Simulation summary

thermal ALD of Ir on Ir(111) from IrCl(CO)3, then N2O (doses: 10 Pa for 2 s then 100 Pa for 10 s, with 5 s purges) was studied in a mean-field microkinetic model on optB88-vdW//rev-vdW-DF2 (worse than guessing on published processes) (remark: this model missed its lab check; the model has no sink for the precursor's carbon, so any that stays limits growth; unlimited, CVD-like growth from an endless supply of gas; the outcome rests on a by-product's vapour pressure, which is very unsure), where its net Ir deposition per ALD cycle at 400 °C equals 2000 atoms/nm².